DFT results

LiCa2RuO6 [P21/c], neutral Li vacancy, 40-atom cell by DFT (r2SCAN) -> average nearest-neighbor outward relaxation at the defect site 0.082 Å, largest atomic shift in the host crystal 0.104 Å
PbMgF6 [R-3], substitutional Bi impurity at the Pb site, sublattice concentration 1/4 by TM (remark: doubtful: it includes the strain energy of another functional's geometry) -> energy of substitution -0.37 eV
double perovskite MoYBa2O6 by DFT (PBEsol) -> mean density of states in a window of roughly ±0.2 eV centred on EF 0.334 states/eV per atom
VTeI [P21/m] by MVS -> maximum atom-resolved spin moment 2.089 μB
InAlW2O8 [Pmmm] by DFT (PBEsol) -> mean density of states in a window of roughly ±0.4 eV centred on EF 0.261 states/eV per atom
Pt3Mo [P63/mmc] by hybrid DFT (HSE06) -> mean density of states in a window of roughly ±0.4 eV centred on EF 0.507 states/eV per atom, isotropic shear modulus μ (Hill approximation) 113.0 GPa, VRH-averaged elastic modulus E 300.8 GPa, c11 471.3 GPa, c12 238.5 GPa, c13 190.7 GPa
InTlSe [C2/m] by DFT (r2SCAN) -> minimum atomic pair distance r_min 2.811 Å
Ru6Mo [C2/m] by PET-MAD-S 1.6 (machine-learned potential) -> heat of formation 0.09 eV/atom
Hf3Zr3IrSb2 [P31m], Mo substituting for Zr, 1 in 9 by DFT (PBEsol) -> energy of substitution 1.93 eV
Rh4TiMg3 [R-3m], neutral Mg vacancy defect (next to 6 Mg and 8 Rh), vs. pure elements, 32 atoms/cell by DFT (r2SCAN) -> defect formation energy 3.39 eV
(101)-oriented Al5FeMn4 surface [P4/mmm], 11.0 Å thick by DFT (PBEsol) -> magnetic moment 1.08 μ_B/atom
Co12Hf2Si7 [P-6], neutral Co vacancy defect (11-fold site), 42-site supercell by DFT (r2SCAN) (remark: doubtful: the cells may be in different spin or electronic states, so their differences needn't come from the stated change) -> average nearest-neighbor outward relaxation at the defect site -0.074 Å, largest atomic shift in the host crystal 0.232 Å